DFT results

Compound  Symmetry  Case  Functional  Remark  Reduction of the lattice thermal conductivity at 300 K [%]  Added thermal resistivity at 300 K [m K/kW]
cubic InAs  F-43m  chromium dopant on an indium site, charge state +1, 2 unpaired electrons, free-carrier scattering neglected, defect concentration 1 × 10²⁰ cm⁻³  PBEsol (partly with r2SCAN force constants) + T-matrix and Boltzmann transport  the same calculation in r2SCAN missed its lab check on dopants that give free carriers; the defect's scattering is probably a little low; leaves out scattering by the defect's spin or reorientation; the host's gap nearly or wholly closes in this functional; sensitive to a small gap between the defect's levels  33  23
alpha-Ga₂O₃  -  manganese dopant on a gallium site, 1 × 10^20 defects per cm^3, each with charge +1 and 3 unpaired electrons, no scattering by free carriers, mean over crystal directions  r2SCAN + T-matrix and Boltzmann transport  this method missed its lab check on dopants that give free carriers; the defect's scattering is probably a little low; leaves out scattering by the defect's spin or reorientation  3.5  2.2
3C-SiC  F-43m  I on C's site, charge +1, no free-carrier scattering, 1e20 defects/cm³  PBEsol (partly with r2SCAN force constants) + T-matrix and Boltzmann transport  the same calculation in r2SCAN missed its lab check on dopants that give free carriers; the defect's scattering is probably a little low; may not be converged in the phonon mesh; from a small supercell, whose images affect the defect strongly  66  4.1
cubic BAs  F-43m  Na on B's site, charge -2, Na relaxed off the site, like an interstitial beside a vacancy, no free-carrier scattering, 1e20 defects/cm³  HSE06 (partly with r2SCAN force constants) + T-matrix and Boltzmann transport  the same calculation in r2SCAN missed its lab check on dopants that give free carriers; from a small supercell, whose images affect the defect strongly; rough, as a distortion around the defect is nearly unstable  94  9.7
ZnTe  F-43m  carbon dopant on a tellurium site, 1E20 defects/cc, defect charge -2, free-carrier scattering off  PBEsol (partly with r2SCAN force constants) + T-matrix and Boltzmann transport  the same calculation in r2SCAN missed its lab check on dopants that give free carriers; the defect's scattering is probably a little low  36  27
wurtzite AlN  -  zirconium dopant on an aluminum site, 1 × 10^20 defects per cm^3, each with charge -1 and 2 unpaired electrons, no scattering by free carriers, mean over crystal directions  PBEsol (partly with r2SCAN force constants) + T-matrix and Boltzmann transport  the same calculation in r2SCAN missed its lab check on dopants that give free carriers; the defect's scattering is probably a little low; leaves out scattering by the defect's spin or reorientation; from a small supercell, whose images affect the defect strongly  67  6.4
ZnInGaO₄  R3m  cerium dopant on an indium site, ordered cell, q = +1, no phonon-electron scattering, n_def = 1e20 cm⁻³, isotropic average  PBEsol (partly with r2SCAN force constants) + T-matrix and Boltzmann transport  the same calculation in r2SCAN missed its lab check on dopants that give free carriers; the defect's scattering is probably a little low; the real, disordered material conducts heat much less well; probably a little high, from the phonon mesh  7.3  3.5